{"formula": "amorphous InGaZnO4 with a low mass density of 5.53 g cm⁻³", "case": "O atom (bonded to 2 In and 2 Zn; 2.68 Å from the defect) at interstitial H (charge -1; as H on metal; nearest metals Zn at 1.7 Å, In at 1.9 Å, Zn at 2.9 Å, In at 2.9 Å and In at 3.4 Å)", "xc": "r2SCAN", "remark": "not checked against measurements; a learned potential made the glass; usually not the lowest form at this charge; without the cell's charged background, about 0.2 eV higher per unit of positive charge; with the core hole its sign may differ", "O 1s binding energy shift in the initial-state approximation, relative to the O mean in the pristine film [eV]": 0.03, "initial-state O 1s core-level shift (CLS) from the same atom's binding energy in the pristine structure [eV]": -0.34}